Computed values

- Ba2ZnGe2O7 (P-421m), (100) surface, ending in O over Ba: r²SCAN surface energy γ 1.01 J/m²
- GaInO4Zn (P2/m), vacancy–N complex (V_O–N_O), modeled as an ordered alloy: PBE0 (remark: the host may rearrange around N_O–v_O(+7); N_O–v_O(+7) may not be converged; N_O–v_O(+6) may not be converged) transition level (7+/6+) above Ev 0.53 eV